First-principles data

Within DFT-PBEsol, a neutral Sc vacancy (next to 1 Rh, 3 Sc and 12 Zn) in Sc3RhZn8 in Cm (36-atom cell, from the pure elements) is found to have a ΔEf of 2.3 eV.

TaHfS2Te2 in P3m1 was studied in vdW-DF-cx, where its DOS within ~0.4 eV of EF equals 0.464 states/eV per atom.

The (10-10) face of Zn2MgO3 in P-3m1 (slab thickness = 10.4 Å) was studied in DFT-PBEsol, where its EA equals 5.2 eV.

Co3Cu2 in Cm was studied in DFT-r2SCAN, where its DOS within ~0.4 eV of EF equals 0.747 states/eV per atom, its degree of spin polarisation around EF equals -63.88 % and its highest spin moment of any atom equals 1.959 Bohr magnetons.

Within HSEsol, substitutional Te on the Cl site (site 3 of 6) in iron trichloride in P1 (1 of 24 replaced) is found to have a calculated largest Eg near the Fermi energy of 0.979 eV, a calculated energy separation between the highest filled and lowest empty states of 0.930 eV, a cell spin magnetic moment of 1 Bohr magnetons and a highest spin moment of any atom of 3.954 Bohr magnetons.

Substitutional Al on the Zn site in Zn3PdPt2Zr3 in P31m (1 of 9 replaced) was studied in DFT-r2SCAN, where its lattice parameter a equals 7.164 Å, its c equals 3.514 Å, its average distance from the dopant site to its 4 nearest neighbors equals 2.596 Å and its relative change in volume per atom equals 0.215 %.

Al substituting for Zn in LaPdCuZn in R3m (1 in 8) was studied in r2SCAN+SOC (remark: doubtful: it includes the strain energy of another functional's geometry), where its substitution energy E_sub equals -0.4 eV.

The (101) face of ScLa4 in I4/mmm (slab thickness = 10.7 Å) was studied in DFT-HSE06, where its DOS within ~0.2 eV of EF equals 1.284 states/eV per atom.

Substitutional Bi on the Ge site in Ga2Ge2O7 in P21/c (1 of 8 replaced) was studied in DD-RSH-CAM, where its calculated energy separation between the highest filled and lowest empty states equals 3.283 eV, its cell spin magnetic moment equals 1 Bohr magnetons and its highest spin moment of any atom equals 0.322 Bohr magnetons.

Within DFT-r2SCAN, the (010) face of Ba2Se3 in Cmc21 (slab thickness = 4.4 Å) is found to have a calculated energy gap of 2.3 eV.

Within DFT-r2SCAN, substitutional Sr on the Ca site in Ga4Pd2RuCa in R-3m (1 of 4 replaced) is found to have a lattice parameter a of 4.221 Å, a c of 27.36 Å, an average distance from the dopant site to its 6 nearest neighbors of 3.155 Å and a relative change in volume per atom of 1.421 %.

A sheet of Hf2NbTe6 was studied in v2-sregTM, where its DOS within ~0.4 eV of EF equals 0.500 states/eV per atom.